CuAcTeO6 (No. 149) by r2SCAN → mean electron effective mass 1.45 m_e
GaAlP2 (P3m1), -1% biaxial strain in the (0001) plane by PBEsol → mean electron effective mass 0.27 m_e
carbon dioxide (CO2) (No. 180) by r2SCAN → mean electron effective mass 1.23 m_e
B8P6SbAs (No. 38), -2.4% uniaxial strain along [001] by PBEsol → mean electron effective mass 0.29 m_e
Al2In2As3Sb (No. 42) by r2SCAN → mean electron effective mass 0.08 m_e
1T-platinum disulfide (No. 164), +1% biaxial strain in the (10-10) plane by LMBJ (remark: doubtful) → mean electron effective mass 0.40 m_e
C16H10ZnN4O2 (No. 2) by N12 (remark: doubtful) → mean electron effective mass 5.82 m_e
SiSSe (No. 14), -2% uniaxial strain along [001] by LDA (remark: doubtful) → mean electron effective mass 0.57 m_e
anti-Ruddlesden–Popper Ca4As2O (I4/mmm), +1.5% biaxial strain in the (100) plane by GLLB-SC → mean electron effective mass 0.33 m_e
PtHf3S8 (No. 164) by vdW-DF2 → mean electron effective mass 0.70 m_e
C8H6N2O2Se4 (No. 2) by rVV10 (remark: doubtful) → mean electron effective mass 0.69 m_e
LaBaO2Br (I4mm) by TASK → mean electron effective mass 2.47 m_e
Ti2CaBaO6 (No. 38), -3% biaxial strain in the (010) plane by PBEsol (remark: doubtful: the result may have an error that comes from the set-up or the analysis) → mean electron effective mass 0.73 m_e
CrInF6 (R-3) by HLE16 → mean electron effective mass 2.67 m_e
LaMnSbO6 (P312) by PBEsol+U → mean electron effective mass 1.58 m_e
Pb3MgSe2Te2 (No. 35) by LDA → mean electron effective mass 0.13 m_e